First-principles data

1. N dangling bond (backed by three Ga) near the interface of Si3N4 on the polar faces of GaN, 0.9 Å into the GaN from interface 2, the N face, (000-1), of GaN against Si3N4, total charge 0, reaction: N• + H2 → N-H + H: HSE (remark: one path at one site in one model; the released atom ends up bonded, not free; an end point may not be fully relaxed; not checked against measurements) EIS relative to neutral DB + H2(g) 0.18 eV, asymptotic reaction energy (separated reactants to separated products) -0.37 eV
2. NiAl [Pm-3m, cubic], unsupported 1.82-nm-thick nanosheet with (110) faces, made, 9 ML thick: r²SCAN N(EF) 0.432 states/(eV atom)
3. gas-phase dissociation HfF(NMe2)3⁺ → HfF(NMe2)2 + NMe2⁺: ωB97M-V//ωB97X-D3(BJ) (remark: not checked against measurements; a ground state's spin is unsure; the ion is taken intact, though it has a lower isomer) dissociation energy at 0 K 5.61 eV
4. 3C-SiC [F-43m], Er on C's site: r²SCAN (remark: this charge state isn't settled) nearest-neighbour Er–C distance, charge state +1 2.43 Å, distance of the Er atom from the lattice site, charge +1 0.93 Å
5. MoC [P-6m2], interstitial H, most stable site, H next to 3 Mo and 6 C, H taken from H2 gas: r²SCAN (remark: not checked against measurements) solution energy E_sol excluding zero-point energy 0.57 eV, solution energy E_sol including zero-point energy 0.70 eV
6. amorphous ternary oxide containing indium and zinc in a mole ratio of 1 to 3, Zn atom (bonded to 4 O; 3.20 Å from the defect) at interstitial H (charge +1; as a hydroxyl; nearest metals Zn at 2.5 Å, In at 2.6 Å, Zn at 2.6 Å, Zn at 2.6 Å and Zn at 2.6 Å): HSE06 on r2SCAN geometries (remark: such values missed their lab check; a learned potential made the glass; the sign means little, as η is near 1) C_Q(⁶⁷Zn) 17.3 MHz
7. Y on N's site in free-standing monolayer h-BN: dielectric-dependent range-separated hybrid r2SCAN most stable charge state for EF at midgap 0.00 e, largest stable q (signed) 2 e, q_min (stable charge states) -1 e
8. bare (110)-oriented surface of rutile-structured TiO2, surface Ti atom (bonded to 5 O, and to N of the adsorbate; 1.0 Å below the adsorbate-free surface's top heavy atom) beside the adsorbed product of the step Hf(NMe2)4 → Hf(NMe2)3* + NMe2*, surface coverage 0.87 nm⁻²: r2SCAN on r2SCAN+rVV10 geometries (remark: the product may have lower forms) ground-state q_Bader(Ti) 2.24 e
9. gas-phase dissociation InHMe2⁺ → InHMe + CH3⁺: ωB97M-V//ωB97X-D3(BJ) (remark: not checked against measurements) dissociation energy at 0 K 4.11 eV
10. Si, Pd–H defect pair (Pd_{Si}–H_{i}), charge 0, C1 symmetry, local vibrational mode: the highest of 2, mainly a stretch of Pd-H: r²SCAN change in harmonic wavenumber upon deuteration at the defect's H site -482.5 cm-1, harmonic H/D frequency ratio with the defect's H replaced by D 1.408
11. amorphous indium gallium zinc oxide with an atomic ratio of In:Ga:Zn = 5:1:6, O atom (bonded to 2 In and 1 Zn; 2.36 Å from the defect) at an O vacancy (charge 0; the missing O was bonded to 3 In; nearest metals In at 1.3 Å, In at 2.2 Å, In at 3.0 Å, Zn at 3.3 Å and In at 3.3 Å): r²SCAN (remark: such values missed their lab check; a learned potential made the glass; includes a lasting rearrangement of the glass) C_Q(¹⁷O) 4.97 MHz, asymmetry parameter of the nuclear quadrupole interaction 0.56
12. gas-phase reaction InEt3 + NH3 → InEt2(NH2) + C2H6: r2SCAN-D4//PBE0-D3(BJ) (remark: not checked against measurements; the barrier from the reactants' complex may be much higher) single-step enthalpy of the transition state relative to separated reactants at 298 K 43.1 kJ/mol
13. W [Im-3m], free-standing 0.61 nm diameter [111] nanowire, 5 atoms per repeat: r²SCAN (remark: another spin state competes) N(EF) 1.11 states/(eV atom)
14. Ge on the Al site at the 180° domain boundary on the (10-10) plane in wurtzite AlN, inversion domain boundary of zigzag IDB* type, charge state +1, wall area per defect 93 Å², wall advancing as a flat plane: r2SCAN+rVV10 (remark: not checked against measurements) activation energy for motion of an equal area of pristine domain wall 3.109 eV
15. P on Al sites at the (211) twin boundary in θ-CuAl2, areal solute density 1/0.74 nm⁻²: r²SCAN (remark: not checked against measurements; a lower, rearranged form isn't counted) change in Griffith work of interfacial separation per solute atom (Rice-Wang, negative if embrittling), solute at the energetically preferred site on either fracture surface -0.50 eV, change in ideal work of separation per area, solute in its most stable free-surface site on either side -0.11 J m-2, surface segregation energy from a substitutional site in bulk CuAl2, solute at its most stable site on either fracture surface (negative if bound) -0.84 eV
16. F on O's site in amorphous Ga2O3, at an O site originally bonded to Ga at 1.81 Å, Ga at 1.89 Å, Ga at 1.90 Å, Fermi level at the conduction band minimum, against ½F2 and ½O2: r²SCAN (remark: a learned potential made the glass; not checked against measurements; one site in one model) E^f (q = +1) 0.05 eV